First-principles data

At the harmonic transition-state theory on r²SCAN+rVV10//rev-vdW-DF2 level, the reaction CF3C(O)2CHC(CF3)O* → CHC(CF3)O* + CF3C(O)O* on Ir(211) (remark: the same calculation in rev-vdW-DF2 missed its lab check on barriers) shows a 200 °C forward rate constant, log10(k/s⁻¹) of 8.4, a 300 °C forward rate constant, log10(k/s⁻¹) of 9.2, a 400 °C forward rate constant, log10(k/s⁻¹) of 9.8 and a lg(k_rev/s⁻¹) at 300 °C, site-normalised, unit coverages of -3.7.

According to harmonic transition-state theory on optB88-vdW//rev-vdW-DF2, *MoOF4 → *MoOF3 + *F over Mo(111) (remark: the same calculation in rev-vdW-DF2 missed its lab check on barriers; it probably has a faster way to split) has a 200 °C forward rate constant, log10(k/s⁻¹) of 12.2, a 300 °C forward rate constant, log10(k/s⁻¹) of 12.4, a 400 °C forward rate constant, log10(k/s⁻¹) of 12.4, a lg(k_rev/s⁻¹) at 300 °C, site-normalised, unit coverages of 1.5 and a log10 of the reaction probability per incident gas molecule at 300 °C of 0.0.